DFT results

formula, case, method, length of the newly formed Si–N bond in the product [Å]
"Si(110), with one F on each top Si atom", "etch step (*Si)(*SiF)2SiF + NH3(g) → (*Si)(*SiF)2Si(NH2) + HF(g) (NH3 replacing F), 1.25 nm² cell", r²SCAN+rVV10, 1.71